Within DFT-r2SCAN, an Ir_{Al} center in tetragonal copper dialuminide in I4/mcm (chemical potentials bounded by the elemental phases or spontaneous vacancy formation, competing compounds not considered) (remark: not checked against measurements) is found to have a solution energy of Ir under Cu-rich conditions, relative to bulk Ir of -0.71 eV and a solution energy of Ir under Al-rich conditions, relative to bulk Ir of -0.46 eV.
Within LAK on r2SCAN geometries, β-Ga2O3 (C2/m) with Zr on 2.5% of the Ga sites (9.5×10²⁰ cm⁻³) (periodic array of neutral dopants, site beside 6 O, at the undoped r2SCAN lattice, no spin-orbit coupling) (remark: not checked against measurements) is found to have a dopant-induced VB edge shift (host-core reference) of -0.040 eV, a fraction of spectral weight preserved at the valence band edge of 96 %, a projection of the VBM state onto Zr of 0.0 %, a CBM shift upon doping, with host-core alignment of 0.045 eV, a spectral weight retained by the conduction band edge of 97 % and a proportion of the CBM wavefunction residing on Zr of 0.6 %.
Y on Ga's site in α-Ga2O3 in R-3c (neutral, 1e20 defects/cm³, averaged over directions) was studied in r2SCAN + T-matrix and Boltzmann transport (remark: this method missed its lab check), where its phonon thermal conductivity at 200 K equals 22.9 W/m·K, its phonon thermal conductivity at 400 K equals 10.6 W/m·K and its phonon thermal conductivity at 600 K equals 7.09 W/m·K.
Within TASK, interstitial H near the interface of SiO2 on the polar faces of GaN (5.0 Å into the GaN from interface 1, the Ga face, (0001), of GaN against SiO2, bonded to 1 N at charge +1, bonded to 3 Ga at charge -1) (remark: one site in one model; the same calculation in HSE06 missed its lab check) is found to have an effective U for charge state 0 of -2.21 eV.
The etch step (*N)2(*NH)SiF + HF(g) + H2O(g) → (*N)2SiF2···*NH2 + H2O(g) (HF adding across the Si-N back bond (to *NH), with H2O as the proton's relay) on β-Si3N4(0001) with 6.0 F and 6.0 NH per nm² (1.50 nm² cell) was studied in transition-state theory on HSE06-D3(BJ)//r2SCAN+rVV10 with a CCSD(T) cluster correction (remark: r2SCAN+rVV10 missed its lab check on barriers), where its log₁₀[k(25 °C)/s⁻¹] for reaction from the adsorbed complex equals -15.6, its log₁₀[k(250 °C)/s⁻¹] for reaction from the adsorbed complex equals -4.8 and its log₁₀[k(600 °C)/s⁻¹] for reaction from the adsorbed complex equals 0.9.
the gas-phase dissociative ionization e⁻ + SiCpCl2 → SiCpCl + Cl⁺ + 2 e⁻ was studied in B2GP-PLYP-D3(BJ)//ωB97X-D3(BJ) (remark: not checked against measurements), where its thermochemical threshold at 0 K equals 15.42 eV.
the O-site N dopant in amorphous InGaZnO (In/Ga/Zn = 2/1/1) (at an O site with original bond lengths of 1.86 and 1.90 Å (Ga–O) and 2.05 Å (In–O)) was studied in DFT-r2SCAN (remark: a learned potential made the glass; not checked against measurements, and a related check on crystals missed; a single hole may be bound too weakly; one site in one model), where its effective Hubbard correlation energy U of the defect equals 1.08 eV.
1L-GeSe in the SnS-type phase (armchair lattice constant changed by -2%, zigzag unchanged, internal coordinates relaxed from a polar input structure) was studied in DFT (LDA) (remark: not checked against measurements), where its in-plane lattice constant along armchair equals 3.945 Å, its zigzag lattice parameter a_zz equals 3.913 Å, its out-of-plane distance Δz between the two surface atomic planes equals 2.65 Å, its polar cation displacement along the armchair direction equals 0.178 Å, its in-plane 2D electric polarization equals 233 pC/m and its Z_eff per metal atom over its polar displacement equals 6.3 e.
O in place of one N atom 2.1 Å below the TiN(100) surface was studied in BEEF-vdW on rescaled rev-vdW-DF2 geometries (remark: the same calculation in rev-vdW-DF2 missed its lab check on pure metals; run without spin, though it may be magnetic), where its substitution energy (O taken from gaseous H2O minus H2, N returned to gaseous NH3 minus 3/2 H2) equals 0.27 eV.
Within optB88-vdW//rev-vdW-DF2, the H-transfer step from adsorbed HCOOH to the Rh(111) surface, HCOOH* → HCOO* + H* (remark: not checked against measurements) is found to have an energy of reaction with all species adsorbed separately of -0.61 eV.
An ordered monolayer of the carboxylic acid C12H24O2 (R-COOH → RCOO* + H*, R = undecyl, H* on a surface anion) on bare monoclinic WO3(001) (1.84 molecules per nm², 1 per cell) was studied in rev-vdW-DF2 (remark: this kind of calculation missed its lab check; such tilts were far too large; protons moved, so the layer isn't quite the equation's product), where its tail-group tilt (from surface normal) equals 71 deg.
A Be_{C} center in 4H-silicon carbide in P63mc (4H structure, k site of the C sublattice, defect charge -2, 1e20 defects per cm³, phonon-carrier scattering excluded, isotropic average) was studied in PBEsol (partly with r2SCAN force constants) + T-matrix and Boltzmann transport (remark: the same calculation in r2SCAN missed its lab check on dopants that give free carriers; the defect's scattering is probably a little low; the change in the bonds probably reaches beyond the atoms calculated), where its phonon thermal conductivity at 200 K equals 445 W/m·K, its phonon thermal conductivity at 400 K equals 176 W/m·K and its phonon thermal conductivity at 600 K equals 114 W/m·K.